Relaxed structures from a DFT study of Zr in place of Zn at the 180° domain wall on (21-30) in wurtzite ZnO

They can include metastable forms and reference structures, such as a clean host or a free molecule. Learned potentials proposed many of the starting structures, and made any amorphous part.

The defect with the wall at one place (O108Zn107Zr, charge +2), relaxed in r2SCAN+rVV10:
216
Lattice="10.3901 0 0 0 8.5351 0 -0.0003 3.0373 28.6637" pbc="T T T"
O 2.873 0.249 0.392
Zn 4.899 0.247 0.392
O 8.068 0.249 0.39
Zn 10.094 0.247 0.391
O 0.278 2.053 0.746
O 5.471 2.055 0.747
Zn 2.304 2.055 0.754
Zn 7.498 2.055 0.751
O 2.881 5.741 1.468
Zn 4.905 5.735 1.466
O 8.074 5.741 1.465
Zn 10.099 5.734 1.463
O 0.306 7.556 1.785
Zn 2.277 7.56 1.777
O 5.5 7.558 1.788
Zn 7.471 7.56 1.775
O 2.905 2.688 2.501
Zn 4.873 2.682 2.482
O 8.099 2.688 2.498
Zn 10.068 2.681 2.479
O 0.31 4.502 2.848
Zn 2.281 4.513 2.84
Zn 7.474 4.512 2.836
O 5.504 4.504 2.855
Zn 4.874 8.173 3.537
O 8.102 8.176 3.55
Zn 10.07 8.171 3.533
O 2.907 8.176 3.552
O 0.311 1.459 3.896
Zn 2.28 1.464 3.891
O 5.505 1.462 3.903
Zn 7.473 1.463 3.886
O 2.909 5.122 4.617
Zn 4.877 5.119 4.597
O 8.104 5.122 4.613
Zn 10.072 5.119 4.587
O 0.312 6.944 4.948
Zn 7.476 6.95 4.928
Zn 2.283 6.951 4.932
O 5.506 6.947 4.953
Zn 4.878 2.073 5.639
Zn 10.073 2.069 5.63
O 2.909 2.076 5.669
O 8.103 2.076 5.663
O 0.314 3.893 6.005
Zn 2.284 3.902 5.997
O 5.503 3.898 6.024
Zn 7.472 3.9 5.988
O 2.907 7.563 6.718
Zn 4.877 7.559 6.687
O 8.101 7.56 6.714
Zn 10.07 7.555 6.68
Zn 7.472 0.849 7.032
Zn 2.277 0.851 7.041
O 0.308 0.845 7.057
O 5.503 0.85 7.07
Zn 10.064 4.511 7.722
O 2.902 4.516 7.789
Zn 4.872 4.516 7.751
O 8.096 4.509 7.779
O 0.301 6.332 8.117
Zn 2.27 6.344 8.085
O 5.496 6.342 8.128
Zn 7.464 6.337 8.079
O 2.891 1.464 8.836
Zn 4.857 1.465 8.786
O 8.093 1.462 8.827
Zn 10.059 1.461 8.773
Zn 2.275 3.287 9.148
Zn 7.443 3.278 9.129
O 0.306 3.284 9.163
O 5.478 3.286 9.198
Zn 10.056 6.946 9.837
O 2.885 6.956 9.885
Zn 4.855 6.957 9.851
O 8.089 6.954 9.875
O 0.307 8.77 10.213
Zn 2.281 8.781 10.22
O 5.472 8.787 10.239
Zn 7.436 8.769 10.182
Zn 10.012 3.966 10.815
Zn 4.866 3.917 10.919
O 8.065 3.907 10.929
O 2.888 3.896 10.973
Zn 2.297 5.729 11.236
Zn 7.456 5.731 11.216
O 0.26 5.734 11.296
O 5.44 5.735 11.283
Zn 10.019 9.36 11.881
O 2.874 9.413 12.008
Zn 4.916 9.412 11.962
O 8.024 9.387 11.97
O 0.215 2.683 12.287
Zn 2.301 2.664 12.305
Zn 7.5 2.678 12.307
O 5.512 2.709 12.391
O 2.336 6.343 13.129
O 7.519 6.332 13.115
Zn 5.476 6.365 13.115
Zn 0.327 6.482 13.081
Zn 2.933 8.147 13.5
O 4.951 8.179 13.498
Zn 8.057 8.154 13.48
O 10.106 8.245 13.51
O 8.217 3.252 14.098
Zr 0.027 3.302 14.179
O 2.151 3.305 14.237
Zn 5.241 3.286 14.162
O 4.898 5.117 14.532
Zn 2.905 5.16 14.55
Zn 8.069 5.194 14.536
O 10.171 5.248 14.56
O 2.335 8.77 15.249
O 7.506 8.765 15.243
Zn 0.38 8.687 15.286
Zn 5.526 8.773 15.259
O 4.903 2.091 15.589
Zn 8.088 2.008 15.668
O 10.177 2.021 15.691
Zn 2.912 2.053 15.651
O 2.337 5.731 16.315
Zn 5.527 5.735 16.334
O 7.506 5.705 16.29
Zn 0.389 5.786 16.433
Zn 8.115 7.543 16.692
Zn 2.966 7.563 16.704
O 4.928 7.564 16.657
O 10.087 7.569 16.695
O 2.334 2.683 17.381
Zn 5.525 2.688 17.409
O 7.503 2.678 17.351
Zn 0.387 2.682 17.524
O 4.92 4.514 17.71
Zn 8.127 4.506 17.75
O 10.101 4.499 17.703
Zn 2.957 4.515 17.763
O 2.303 8.169 18.42
O 7.501 8.162 18.416
Zn 0.336 8.175 18.489
Zn 5.533 8.162 18.46
Zn 2.946 9.983 18.829
O 4.91 9.992 18.767
Zn 8.11 9.986 18.818
O 10.08 9.988 18.812
Zn 0.325 5.119 19.526
O 2.291 5.119 19.475
Zn 5.528 5.122 19.514
O 7.498 5.116 19.469
O 4.889 6.944 19.825
O 10.085 6.938 19.835
Zn 2.921 6.945 19.865
Zn 8.116 6.945 19.865
O 2.29 10.605 20.54
O 7.482 10.606 20.536
Zn 0.322 10.6 20.606
Zn 5.514 10.604 20.572
Zn 2.917 3.899 20.915
O 4.885 3.896 20.875
Zn 8.109 3.897 20.915
O 10.079 3.893 20.884
Zn 0.315 7.551 21.628
O 2.284 7.558 21.59
Zn 5.508 7.555 21.618
O 7.478 7.556 21.588
O 4.88 9.381 21.94
Zn 2.912 9.381 21.977
Zn 8.101 9.381 21.974
O 10.071 9.372 21.957
O 2.281 4.509 22.643
O 7.476 4.509 22.642
Zn 0.312 4.505 22.672
Zn 5.506 4.506 22.665
Zn 2.909 6.335 23.02
O 4.878 6.331 22.993
Zn 8.102 6.335 23.019
O 10.072 6.327 22.999
Zn 0.31 9.988 23.738
O 2.28 9.994 23.71
Zn 5.504 9.99 23.726
O 7.474 9.994 23.708
O 4.879 3.284 24.044
O 10.073 3.282 24.047
Zn 2.911 3.287 24.065
Zn 8.104 3.286 24.064
Zn 0.314 6.941 24.772
O 2.283 6.944 24.757
Zn 5.508 6.942 24.768
O 7.477 6.944 24.757
Zn 2.914 8.768 25.125
O 4.881 8.765 25.108
Zn 8.107 8.768 25.123
O 10.075 8.762 25.114
Zn 0.313 3.892 25.822
O 2.284 3.902 25.808
Zn 5.508 3.893 25.82
O 7.478 3.902 25.807
Zn 2.915 5.724 26.177
O 4.884 5.717 26.159
Zn 8.109 5.723 26.175
O 10.078 5.715 26.161
Zn 0.318 9.38 26.886
O 2.289 9.383 26.874
Zn 5.511 9.38 26.882
O 7.482 9.383 26.873
Zn 2.885 11.206 27.194
O 4.909 11.2 27.194
Zn 8.079 11.206 27.193
O 10.103 11.198 27.194
Zn 0.291 6.35 27.905
O 2.318 6.351 27.913
Zn 5.484 6.351 27.905
O 7.511 6.35 27.911
Zn 2.89 8.158 28.269
O 4.917 8.157 28.27
Zn 8.084 8.158 28.266
O 10.11 8.155 28.268

The defect with the wall at one place (O108Zn107Zr, charge +2), relaxed in r2SCAN+rVV10:
216
Lattice="10.3901 0 0 0 8.5351 0 -0.0003 3.0373 28.6637" pbc="T T T"
O 2.875 0.249 0.393
Zn 4.901 0.248 0.393
O 8.069 0.249 0.391
Zn 10.095 0.247 0.391
O 0.28 2.054 0.747
O 5.473 2.056 0.749
Zn 2.306 2.056 0.755
Zn 7.5 2.056 0.752
O 2.883 5.743 1.466
Zn 4.907 5.736 1.465
O 8.076 5.743 1.463
Zn 10.101 5.735 1.461
O 0.308 7.557 1.786
Zn 2.28 7.561 1.779
O 5.502 7.559 1.79
Zn 7.474 7.561 1.776
O 2.907 2.69 2.502
Zn 4.876 2.684 2.484
O 8.102 2.69 2.499
Zn 10.071 2.683 2.48
O 0.313 4.504 2.846
Zn 2.283 4.515 2.839
Zn 7.477 4.514 2.834
O 5.507 4.506 2.854
Zn 4.878 8.175 3.539
Zn 10.073 8.173 3.534
O 2.91 8.178 3.555
O 8.105 8.177 3.551
O 0.314 1.461 3.898
Zn 2.283 1.466 3.892
O 5.507 1.464 3.905
Zn 7.476 1.465 3.888
O 2.913 5.126 4.616
Zn 4.88 5.123 4.596
O 8.107 5.126 4.611
Zn 10.075 5.123 4.584
Zn 2.287 6.954 4.937
Zn 7.48 6.953 4.932
O 0.316 6.948 4.951
O 5.509 6.95 4.958
Zn 4.882 2.074 5.642
Zn 10.076 2.071 5.632
O 2.913 2.078 5.67
O 8.107 2.079 5.664
O 0.318 3.897 6
Zn 2.287 3.904 5.993
O 5.508 3.901 6.021
Zn 7.476 3.904 5.985
O 2.91 7.566 6.724
Zn 4.88 7.562 6.691
O 8.105 7.564 6.718
Zn 10.075 7.56 6.682
Zn 2.281 0.856 7.043
Zn 7.476 0.854 7.035
O 0.312 0.85 7.062
O 5.507 0.854 7.075
Zn 4.875 4.519 7.746
Zn 10.068 4.516 7.715
O 2.907 4.52 7.783
O 8.1 4.517 7.774
O 0.307 6.335 8.12
Zn 2.277 6.346 8.095
O 5.5 6.344 8.134
Zn 7.468 6.343 8.087
O 2.896 1.469 8.841
Zn 4.864 1.466 8.795
O 8.095 1.47 8.831
Zn 10.063 1.467 8.78
Zn 2.281 3.296 9.146
Zn 7.445 3.289 9.123
O 0.311 3.293 9.156
O 5.481 3.293 9.194
Zn 10.056 6.957 9.83
O 2.886 6.95 9.898
Zn 4.855 6.959 9.853
O 8.09 6.956 9.884
O 0.305 8.778 10.219
Zn 2.276 8.777 10.205
O 5.474 8.789 10.248
Zn 7.438 8.775 10.179
Zn 10.011 3.97 10.804
Zn 4.868 3.919 10.915
O 8.065 3.919 10.921
O 2.89 3.908 10.966
Zn 7.432 5.743 11.247
O 0.276 5.742 11.311
Zn 2.253 5.739 11.275
O 5.47 5.739 11.306
Zn 10.015 9.343 11.917
O 2.887 9.406 12.018
Zn 4.868 9.394 11.984
O 8.063 9.383 11.984
O 0.215 2.695 12.271
Zn 2.298 2.671 12.286
Zn 7.5 2.68 12.286
O 5.513 2.698 12.374
Zn 4.861 6.382 13.018
O 8.052 6.358 13.029
Zn 10.053 6.485 12.982
O 2.838 6.335 13.059
Zn 2.311 8.163 13.393
O 5.431 8.185 13.414
Zn 7.446 8.177 13.366
O 0.267 8.26 13.415
Zn 5.259 3.28 14.148
O 8.203 3.27 14.085
Zr 0.024 3.313 14.166
O 2.154 3.291 14.224
O 4.942 5.1 14.543
Zn 7.972 5.184 14.534
Zn 2.875 5.128 14.58
O 10.227 5.24 14.558
O 7.522 8.763 15.242
Zn 0.351 8.696 15.325
O 2.355 8.764 15.264
Zn 5.481 8.77 15.284
Zn 2.913 2.043 15.642
Zn 8.08 2.005 15.649
O 4.903 2.088 15.581
O 10.166 2.027 15.681
O 2.332 5.721 16.325
Zn 5.512 5.726 16.337
O 7.496 5.704 16.287
Zn 0.378 5.779 16.423
Zn 8.102 7.548 16.679
Zn 2.956 7.557 16.701
O 4.92 7.554 16.665
O 10.077 7.561 16.702
O 7.501 2.677 17.339
O 2.33 2.678 17.373
Zn 5.525 2.685 17.403
Zn 0.383 2.683 17.518
O 4.915 4.507 17.718
Zn 8.124 4.502 17.747
O 10.097 4.498 17.705
Zn 2.954 4.504 17.772
O 2.298 8.162 18.423
O 7.498 8.157 18.414
Zn 0.333 8.171 18.496
Zn 5.531 8.159 18.467
Zn 2.941 9.978 18.822
O 4.906 9.99 18.762
Zn 8.106 9.984 18.807
O 10.077 9.986 18.805
Zn 0.321 5.116 19.527
O 2.287 5.114 19.48
Zn 5.526 5.118 19.518
O 7.495 5.113 19.466
O 4.887 6.939 19.828
O 10.081 6.935 19.839
Zn 2.918 6.94 19.868
Zn 8.112 6.942 19.862
O 2.288 10.601 20.535
O 7.48 10.602 20.529
Zn 0.319 10.597 20.601
Zn 5.511 10.601 20.567
Zn 2.914 3.893 20.918
O 4.883 3.892 20.878
Zn 8.107 3.893 20.912
O 10.076 3.889 20.884
Zn 0.313 7.548 21.63
O 2.281 7.555 21.592
Zn 5.506 7.552 21.62
O 7.475 7.554 21.587
O 4.878 9.379 21.938
Zn 2.909 9.379 21.975
Zn 8.099 9.38 21.969
O 10.069 9.37 21.955
O 2.279 4.506 22.645
O 7.474 4.506 22.64
Zn 0.31 4.502 22.672
Zn 5.504 4.503 22.666
Zn 2.907 6.332 23.021
O 4.877 6.328 22.994
Zn 8.1 6.332 23.018
O 10.07 6.324 23
Zn 0.308 9.987 23.735
O 2.279 9.992 23.708
Zn 5.502 9.989 23.724
O 7.473 9.992 23.704
O 4.877 3.281 24.046
O 10.071 3.28 24.048
Zn 2.909 3.284 24.066
Zn 8.103 3.284 24.063
Zn 0.312 6.939 24.773
O 2.281 6.943 24.759
Zn 5.507 6.941 24.769
O 7.476 6.943 24.756
Zn 2.912 8.766 25.123
O 4.88 8.764 25.107
Zn 8.106 8.767 25.12
O 10.074 8.761 25.113
Zn 0.313 3.891 25.822
O 2.283 3.901 25.809
Zn 5.508 3.892 25.821
O 7.478 3.901 25.806
Zn 2.914 5.722 26.177
O 4.883 5.716 26.16
Zn 8.109 5.722 26.175
O 10.078 5.714 26.162
Zn 0.318 9.379 26.884
O 2.289 9.383 26.874
Zn 5.511 9.38 26.881
O 7.483 9.383 26.871
Zn 2.885 11.206 27.196
O 4.91 11.199 27.196
Zn 8.079 11.206 27.193
O 10.104 11.197 27.195
Zn 0.292 6.349 27.906
O 2.318 6.351 27.914
Zn 5.485 6.35 27.906
O 7.512 6.35 27.911
Zn 2.891 8.158 28.268
O 4.918 8.157 28.269
Zn 8.085 8.158 28.264
O 10.111 8.155 28.267

The defect with the wall at one place (O108Zn107Zr, charge +2), relaxed in r2SCAN+rVV10:
216
Lattice="10.3901 0 0 0 8.5351 0 -0.0003 3.0373 28.6637" pbc="T T T"
O 2.877 0.249 0.395
Zn 4.903 0.248 0.395
O 8.07 0.249 0.393
Zn 10.097 0.247 0.394
O 0.281 2.054 0.748
O 5.475 2.057 0.75
Zn 2.308 2.055 0.755
Zn 7.502 2.056 0.753
O 2.884 5.743 1.467
Zn 4.908 5.736 1.466
O 8.077 5.743 1.465
Zn 10.102 5.736 1.463
O 0.309 7.557 1.789
Zn 2.281 7.561 1.78
O 5.503 7.559 1.792
Zn 7.475 7.561 1.779
O 2.908 2.691 2.503
Zn 4.877 2.684 2.484
O 8.102 2.691 2.501
Zn 10.072 2.684 2.481
O 0.314 4.505 2.849
Zn 2.284 4.515 2.84
Zn 7.477 4.515 2.837
O 5.507 4.506 2.856
Zn 4.878 8.175 3.54
Zn 10.073 8.173 3.537
O 2.91 8.177 3.556
O 8.104 8.178 3.554
O 0.313 1.461 3.899
Zn 2.282 1.466 3.891
O 5.508 1.464 3.906
Zn 7.476 1.466 3.889
O 2.912 5.127 4.617
Zn 4.88 5.124 4.597
O 8.106 5.127 4.614
Zn 10.074 5.124 4.586
Zn 2.286 6.954 4.938
Zn 7.479 6.954 4.936
O 0.315 6.949 4.955
O 5.509 6.951 4.96
Zn 4.881 2.075 5.641
Zn 10.074 2.072 5.632
O 2.912 2.079 5.668
O 8.105 2.08 5.667
O 0.316 3.897 6.003
Zn 2.285 3.904 5.992
O 5.506 3.902 6.023
Zn 7.475 3.905 5.989
O 2.908 7.565 6.726
Zn 4.879 7.563 6.693
O 8.104 7.565 6.722
Zn 10.073 7.56 6.687
Zn 2.279 0.855 7.039
Zn 7.473 0.855 7.038
O 0.31 0.851 7.063
O 5.504 0.854 7.074
Zn 4.873 4.519 7.748
Zn 10.064 4.517 7.717
O 2.904 4.518 7.783
O 8.097 4.519 7.78
O 0.304 6.335 8.125
Zn 2.275 6.343 8.094
O 5.497 6.344 8.135
Zn 7.466 6.346 8.093
O 2.893 1.469 8.837
Zn 4.861 1.466 8.795
O 8.092 1.473 8.833
Zn 10.059 1.468 8.779
Zn 2.274 3.294 9.144
Zn 7.443 3.292 9.131
O 0.304 3.295 9.16
O 5.478 3.293 9.196
Zn 10.056 6.95 9.84
O 2.883 6.943 9.9
Zn 4.854 6.957 9.857
O 8.09 6.959 9.89
O 0.298 8.776 10.215
Zn 2.267 8.771 10.192
O 5.476 8.787 10.242
Zn 7.439 8.779 10.183
Zn 10.004 3.971 10.809
Zn 4.861 3.922 10.914
O 8.056 3.918 10.936
O 2.883 3.903 10.964
O 0.274 5.741 11.327
Zn 2.247 5.732 11.269
O 5.467 5.74 11.306
Zn 7.428 5.749 11.252
Zn 10.01 9.334 11.916
O 2.886 9.384 12.001
Zn 4.866 9.38 11.979
O 8.056 9.395 11.993
O 0.218 2.684 12.264
Zn 2.3 2.65 12.276
Zn 7.466 2.685 12.299
O 5.479 2.693 12.381
O 8.057 6.35 13.046
Zn 4.87 6.353 13.049
Zn 10.016 6.461 13.016
O 2.881 6.313 13.068
O 0.272 8.243 13.403
Zn 2.314 8.158 13.381
O 5.428 8.178 13.412
Zn 7.444 8.172 13.366
Zn 5.125 3.279 14.147
O 8.232 3.324 14.081
Zr 10.36 3.321 14.141
O 2.183 3.242 14.2
O 5.44 5.113 14.477
Zn 2.42 5.182 14.52
Zn 7.508 5.152 14.456
O 0.172 5.252 14.513
O 7.52 8.79 15.233
Zn 0.35 8.702 15.307
O 2.354 8.74 15.256
Zn 5.478 8.781 15.274
Zn 2.881 2.027 15.647
Zn 8.085 2.027 15.647
O 4.872 2.088 15.588
O 10.175 2.037 15.67
O 2.347 5.721 16.345
O 7.543 5.723 16.302
Zn 5.528 5.745 16.377
Zn 0.352 5.794 16.463
Zn 2.963 7.557 16.705
O 4.926 7.565 16.663
Zn 8.107 7.56 16.663
O 10.085 7.582 16.7
O 7.502 2.685 17.336
O 2.327 2.669 17.381
Zn 5.526 2.683 17.397
Zn 0.382 2.679 17.515
O 4.919 4.506 17.717
Zn 8.127 4.513 17.741
O 10.103 4.493 17.716
Zn 2.958 4.491 17.773
O 2.304 8.161 18.426
O 7.505 8.165 18.408
Zn 0.339 8.178 18.499
Zn 5.541 8.165 18.469
Zn 2.948 9.975 18.829
O 4.912 9.994 18.764
Zn 8.107 9.991 18.806
O 10.077 9.99 18.809
Zn 0.329 5.114 19.537
O 2.295 5.111 19.481
Zn 5.534 5.117 19.522
O 7.501 5.113 19.47
O 4.894 6.94 19.824
O 10.087 6.935 19.836
Zn 2.925 6.937 19.868
Zn 8.117 6.945 19.854
O 2.292 10.599 20.54
O 7.485 10.604 20.531
Zn 0.324 10.598 20.604
Zn 5.517 10.602 20.57
Zn 2.919 3.891 20.921
O 4.887 3.892 20.88
Zn 8.112 3.894 20.914
O 10.082 3.889 20.891
Zn 0.318 7.548 21.629
O 2.287 7.552 21.591
Zn 5.513 7.551 21.618
O 7.482 7.553 21.583
O 4.884 9.377 21.938
Zn 2.914 9.376 21.977
Zn 8.104 9.379 21.968
O 10.074 9.369 21.956
O 2.284 4.505 22.648
O 7.479 4.506 22.643
Zn 0.316 4.503 22.678
Zn 5.51 4.503 22.669
Zn 2.913 6.331 23.022
O 4.882 6.328 22.993
Zn 8.105 6.333 23.016
O 10.075 6.325 23.001
Zn 0.313 9.986 23.737
O 2.284 9.991 23.71
Zn 5.508 9.988 23.725
O 7.478 9.991 23.704
O 4.882 3.28 24.047
Zn 2.914 3.283 24.069
Zn 8.107 3.284 24.064
O 10.076 3.278 24.052
Zn 0.317 6.94 24.774
O 2.286 6.942 24.759
Zn 5.512 6.941 24.769
O 7.481 6.943 24.756
Zn 2.917 8.765 25.126
O 4.885 8.764 25.108
Zn 8.11 8.767 25.121
O 10.078 8.761 25.115
Zn 0.317 3.891 25.825
O 2.287 3.9 25.811
Zn 5.512 3.891 25.822
O 7.482 3.9 25.808
Zn 2.918 5.722 26.178
O 4.888 5.716 26.16
Zn 8.112 5.723 26.175
O 10.082 5.714 26.163
Zn 0.321 9.379 26.886
O 2.292 9.383 26.875
Zn 5.515 9.38 26.882
O 7.486 9.383 26.872
Zn 2.889 11.205 27.198
O 4.913 11.199 27.197
Zn 8.083 11.206 27.195
O 10.107 11.197 27.198
Zn 0.294 6.349 27.907
O 2.321 6.35 27.914
Zn 5.489 6.351 27.906
O 7.515 6.35 27.912
Zn 2.894 8.158 28.269
O 4.921 8.157 28.27
Zn 8.087 8.158 28.266
O 10.113 8.155 28.27

The defect with the wall at one place (O108Zn107Zr, charge +2), relaxed in r2SCAN+rVV10:
216
Lattice="10.3901 0 0 0 8.5351 0 -0.0003 3.0373 28.6637" pbc="T T T"
O 2.877 0.248 0.393
O 8.071 0.248 0.393
Zn 10.098 0.25 0.393
Zn 4.904 0.25 0.395
O 0.28 2.057 0.749
Zn 2.307 2.054 0.753
O 5.475 2.058 0.751
Zn 7.502 2.054 0.755
O 2.881 5.741 1.466
Zn 4.906 5.736 1.469
O 8.075 5.74 1.469
Zn 10.1 5.736 1.466
O 0.305 7.558 1.789
Zn 2.277 7.56 1.776
O 5.5 7.56 1.792
Zn 7.472 7.56 1.778
O 2.903 2.688 2.502
Zn 4.872 2.683 2.485
O 8.097 2.688 2.505
Zn 10.066 2.682 2.482
Zn 2.278 4.513 2.836
Zn 7.472 4.513 2.841
O 0.307 4.503 2.852
O 5.502 4.505 2.858
Zn 4.871 8.174 3.54
Zn 10.065 8.171 3.536
O 2.903 8.175 3.552
O 8.097 8.175 3.556
O 0.305 1.459 3.901
Zn 2.275 1.462 3.888
O 5.5 1.462 3.908
Zn 7.469 1.463 3.894
O 2.904 5.124 4.612
Zn 4.872 5.121 4.599
O 8.097 5.123 4.621
Zn 10.065 5.119 4.59
Zn 2.277 6.951 4.931
Zn 7.471 6.952 4.938
O 0.305 6.945 4.954
O 5.501 6.949 4.958
Zn 4.871 2.072 5.643
Zn 10.064 2.067 5.634
O 2.902 2.075 5.665
O 8.095 2.076 5.674
O 0.304 3.893 6.009
Zn 2.274 3.9 5.985
O 5.498 3.898 6.024
Zn 7.466 3.901 5.998
O 2.898 7.562 6.717
Zn 4.868 7.561 6.691
O 8.094 7.562 6.726
Zn 10.063 7.555 6.685
Zn 2.27 0.851 7.036
Zn 7.461 0.851 7.045
O 0.3 0.845 7.065
O 5.493 0.851 7.077
Zn 4.864 4.514 7.749
Zn 10.054 4.511 7.725
O 2.894 4.514 7.772
O 8.088 4.513 7.793
O 0.294 6.33 8.124
Zn 2.266 6.339 8.084
O 5.488 6.341 8.131
Zn 7.455 6.342 8.095
O 2.885 1.466 8.83
Zn 4.855 1.465 8.8
O 8.078 1.465 8.844
Zn 10.043 1.458 8.779
Zn 2.26 3.289 9.13
Zn 7.44 3.288 9.148
O 0.287 3.283 9.172
O 5.476 3.293 9.198
Zn 10.045 6.949 9.836
O 2.875 6.946 9.882
Zn 4.845 6.956 9.851
O 8.08 6.951 9.895
O 0.284 8.776 10.225
Zn 2.258 8.771 10.188
O 5.47 8.783 10.247
Zn 7.433 8.771 10.202
Zn 10.009 3.953 10.827
O 2.856 3.915 10.933
Zn 4.832 3.924 10.909
O 8.06 3.894 10.973
O 0.26 5.733 11.317
Zn 2.237 5.743 11.257
O 5.463 5.739 11.297
Zn 7.424 5.736 11.254
Zn 10.006 9.342 11.92
O 2.858 9.375 11.992
Zn 4.835 9.376 11.976
O 8.056 9.399 12.011
O 0.264 2.691 12.342
Zn 2.328 2.664 12.28
Zn 7.343 2.655 12.275
O 5.403 2.697 12.382
O 2.857 6.356 13.04
Zn 4.839 6.363 13.027
Zn 10.022 6.433 13.011
O 8.065 6.325 13.053
O 0.27 8.226 13.414
Zn 2.254 8.183 13.409
O 5.469 8.177 13.411
Zn 7.433 8.162 13.405
O 2.712 3.289 14.131
Zn 4.765 3.299 14.133
O 8.101 3.289 14.123
Zr 10.105 3.32 14.143
Zn 7.366 5.158 14.42
O 5.368 5.12 14.463
O 0.254 5.183 14.475
Zn 2.439 5.194 14.491
O 8.07 8.789 15.147
Zn 10.089 8.741 15.19
O 2.845 8.759 15.172
Zn 4.892 8.781 15.161
O 5.387 2.094 15.528
Zn 2.438 2.027 15.615
Zn 7.389 1.999 15.55
O 0.262 2.075 15.565
O 2.364 5.723 16.329
O 7.529 5.707 16.275
Zn 5.499 5.744 16.359
Zn 0.383 5.795 16.437
Zn 2.944 7.541 16.737
Zn 8.083 7.517 16.693
O 4.955 7.563 16.675
O 10.123 7.565 16.701
O 2.362 2.679 17.407
Zn 5.505 2.694 17.444
O 7.529 2.676 17.354
Zn 0.383 2.697 17.54
O 4.926 4.517 17.727
Zn 8.126 4.5 17.715
O 10.111 4.502 17.692
Zn 2.971 4.508 17.771
O 2.314 8.169 18.436
O 7.518 8.166 18.411
Zn 0.347 8.177 18.483
Zn 5.552 8.168 18.46
Zn 2.963 9.976 18.846
O 4.921 9.989 18.789
Zn 8.124 9.997 18.793
O 10.097 9.989 18.804
Zn 0.333 5.123 19.523
O 2.301 5.12 19.478
Zn 5.556 5.128 19.525
O 7.523 5.117 19.455
O 4.909 6.947 19.829
O 10.101 6.942 19.835
Zn 2.942 6.939 19.876
Zn 8.132 6.946 19.859
O 7.507 10.603 20.53
Zn 0.336 10.6 20.605
O 2.303 10.607 20.55
Zn 5.541 10.607 20.585
Zn 2.934 3.901 20.916
O 4.903 3.899 20.878
Zn 8.125 3.898 20.904
O 10.096 3.894 20.88
Zn 0.333 7.551 21.627
O 2.302 7.56 21.596
Zn 5.527 7.558 21.621
O 7.496 7.556 21.585
O 4.898 9.382 21.948
Zn 2.929 9.383 21.983
Zn 8.119 9.382 21.97
O 10.089 9.372 21.958
O 2.298 4.512 22.645
O 7.494 4.509 22.636
Zn 0.329 4.506 22.67
Zn 5.524 4.508 22.668
Zn 2.927 6.336 23.024
O 4.896 6.333 22.996
Zn 8.119 6.335 23.017
O 10.089 6.328 22.999
Zn 0.325 9.99 23.738
O 2.296 9.996 23.715
Zn 5.522 9.992 23.732
O 7.492 9.995 23.706
O 4.895 3.286 24.047
O 10.089 3.284 24.047
Zn 2.926 3.289 24.066
Zn 8.12 3.288 24.06
Zn 0.328 6.943 24.772
O 2.297 6.946 24.761
Zn 5.524 6.945 24.771
O 7.493 6.945 24.756
Zn 2.928 8.769 25.127
O 4.896 8.767 25.113
Zn 8.121 8.769 25.123
O 10.089 8.764 25.116
Zn 0.326 3.894 25.823
O 2.296 3.904 25.809
Zn 5.522 3.896 25.823
O 7.492 3.903 25.805
Zn 2.927 5.725 26.179
O 4.896 5.72 26.162
Zn 8.121 5.725 26.177
O 10.09 5.718 26.162
Zn 0.327 9.383 26.888
O 2.299 9.385 26.876
Zn 5.522 9.384 26.887
O 7.494 9.384 26.873
Zn 2.895 11.208 27.194
O 4.919 11.203 27.197
Zn 8.088 11.207 27.193
O 10.113 11.202 27.196
O 7.52 6.349 27.914
Zn 0.297 6.353 27.907
O 2.324 6.351 27.914
Zn 5.493 6.353 27.908
Zn 2.898 8.158 28.268
O 4.924 8.16 28.273
Zn 8.09 8.158 28.268
O 10.117 8.159 28.272
